DFT results

Calculations on KAuO2 (Cmcm) (-1% uniaxial strain along [001]) with DFT-PBE yield an energy relative to the unstrained cell of 1.073 meV/atom and a uniaxial stress, positive in tension of -1.563 GPa.